First-principles data

SCAN run on AuSbAs (space group #198), pressurized to 4 GPa finished: calculated energy gap = 0.00 eV